HSE run on Rb₂TeBr₅Cl (space group I4) (remark: doubtful: it includes the strain energy of another functional's geometry) finished: ΔE_mix vs. I4/m Rb₂TeBr₆ and I4/m Rb₂TeCl₆ = 2.450 meV atom⁻¹